Calculated properties

| formula | symmetry | functional | electronic density of states near the Fermi level (within about 0.2 eV) [states/eV per atom] | Fermi velocity averaged over the Fermi surface [10⁵ m/s] |
|---|---|---|---|---|
| B2 AlCo | Pm-3m | PBE | 0.448 | 3.079 |